Simulation summary

* NaCoNi2O6 (100) surface in C2/m, monoclinic, 9.3 Å thick: DFT (PBEsol) IP 6.36 eV
* TaAsO5, (100)-oriented film, ≈10-Å-thick layer with the outermost O substituted by S, indices in the ordered crystal's lattice basis: DFT (PBEsol) IP 6.21 eV
* ordered Mg0.2Cd0.8O (100) surface in I-4, tetragonal, 7.8 Å thick: mTASK IP 5.11 eV
* ordered Sb2S0.5Se0.5Te2 in Cm, monoclinic, freestanding sheet, 1-layer-thick film: rev-vdW-DF2 (remark: doubtful) IP 5.13 eV
* Ga3Al2P4Sb in Cm, (010) surface, 5.9 Å film: DFT (PBEsol) IP 5.33 eV
* Ca2PbI6 in P-31m, sheet, 1 layer: vdW-DF3-opt1 IP 6.66 eV
* LaYGeSe (11-20) surface in R3m, rhombohedral, 8.4 Å thick: r2SCAN meta-GGA IP 3.46 eV
* ZnGePAs (010) surface in Cc, monoclinic, 11.8 Å thick: HSE06 hybrid DFT IP 5.59 eV
* LiBiF4 (101) surface in I41/a, tetragonal, 14.3 Å thick: DFT (PBEsol) IP 6.85 eV
* ordered InTe0.5Se0.5 in P63mc, hexagonal, freestanding sheet, number of layers: 2: r2SCAN+D3(BJ) (remark: doubtful) IP 5.84 eV
* Sr2RuH6 (110) surface in Fm-3m, cubic, 10.6 Å thick: HSE06 hybrid DFT IP 4.71 eV
* Cs2SnHg2Te4 (010) surface in C2/m, monoclinic, 9.4 Å thick: vdW-DF3-opt2 IP 4.12 eV
* Ca2SnS4 (100) surface in Pbam, orthorhombic, 14.1 Å thick: HSE06 hybrid DFT IP 6.03 eV
* MgInBr3 (010) surface in Pnma, orthorhombic, 5.9 Å thick: r2SCAN+rVV10 IP 6.51 eV
* VTe2H in R3m, sheet, 3 layers: DFT-LDA IP 5.11 eV
* NbAsO5 (niobyl arsenate) in P4/n, tetragonal, (100) face, 16.5 Å thick: DFT (PBEsol) IP 7.80 eV
* BeGeN2 (010) surface in Pna21, orthorhombic, 5.9 Å thick: HSE06 hybrid DFT IP 6.84 eV
* ordered AgIn0.5Ga0.5Te2 (100) surface in I-42m, tetragonal, 15.7 Å thick: BEEF-vdW IP 4.79 eV
* Rb4KI5 in I4/mmm, (110) surface, 14.5 Å film: vdW-DF-cx IP 5.67 eV
* ordered In0.5GaAl0.5S3 (001) surface in C2/c, monoclinic, 12.4 Å thick: r2SCAN meta-GGA IP 6.64 eV
* Ba3Lu2O6 (101) surface in I4/mmm, tetragonal, 8.4 Å thick: HISS+SOC IP 5.45 eV
* CdI2 (cadmium diiodide), freestanding sheet: DFT-LDA IP 6.56 eV
* ZrSe2I2 in C2/m, monoclinic, freestanding sheet, 1-layer-thick film: r2SCAN+D3(BJ) IP 6.07 eV
* Rb5Au3O2 in Pbam, (100) surface, 7.3 Å film: r2SCAN meta-GGA IP 2.70 eV
* BaCuBiSe3 in P21/m, (010) surface, 8.3 Å film: N12 IP 4.10 eV
* Cs4RhO4 in C2/m, (010) surface, 9.9 Å film: HISS IP 5.02 eV
* ordered Sn0.5Ge0.25Si0.25 (001) surface in P21/m, monoclinic, slab thickness 14.0 Å, H-passivated: r2SCAN meta-GGA IP 4.59 eV
* Cs4BeP2 in R-3m, (11-20) surface, 14.9 Å film: DFT (PBEsol) IP 2.32 eV
* MgAg2TiS4 (100) surface in I-4, tetragonal, 11.3 Å thick: DFT (PBEsol) IP 6.12 eV
* Rb2CdF4 (001) surface in I4/mmm, tetragonal, 20.7 Å thick: r2SCAN+rVV10 IP 6.05 eV
* WSTe, neutral V_S defect in a sheet, supercell of 36 atoms: HSE06 hybrid DFT IP 5.26 eV
* R-Nb2O5 in C2/m, (010) surface, 9.6 Å film: r2SCAN+D3(BJ) IP 6.59 eV [experiment: Nb2O5 (phase not stated): ionisation energy 7.79 eV]